Calculated properties

6R-tantalum diselenide, manganese dopant on a tantalum site (Mn_Ta) (site 2 of 2), 1 in 8 by DFT-LDA -> average DOS within approximately ±0.4 eV of the Fermi level 0.485 states/eV per atom, spin polarization around the Fermi energy -15.07 %, total spin moment per cell 1.352 μB, maximum atom-resolved spin moment 1.649 μB
NiLaO3 (No. 167) by WC -> average DOS within approximately ±0.4 eV of the Fermi level 0.484 states/eV per atom
NbMo3S4Se4 (P-6m2) by MS-PBEl -> average DOS within approximately ±0.4 eV of the Fermi level 0.219 states/eV per atom
In3Zr5 (No. 193) by HSE06 hybrid DFT -> average DOS within approximately ±0.4 eV of the Fermi level 0.772 states/eV per atom
Sc3Si (No. 62), neutral scandium monovacancy (V_Sc) (12-fold site), 32-atom cell by r2SCAN meta-GGA -> average DOS within approximately ±0.4 eV of the Fermi level 1.148 states/eV per atom
Zr4GaSnN2 (P-6m2), neutral Zr interstitial, 32-atom cell by r²SCAN+SOC -> average DOS within approximately ±0.4 eV of the Fermi level 0.452 states/eV per atom
Pt2YLa2 (No. 127), neutral yttrium-on-platinum antisite defect (Y_Pt), 30-atom cell by HSE06 hybrid DFT -> average DOS within approximately ±0.4 eV of the Fermi level 0.810 states/eV per atom
AlWBa2O6 (No. 139), neutral oxygen monovacancy (V_O), 30-atom cell by HSE06 hybrid DFT -> average DOS within approximately ±0.4 eV of the Fermi level 0.366 states/eV per atom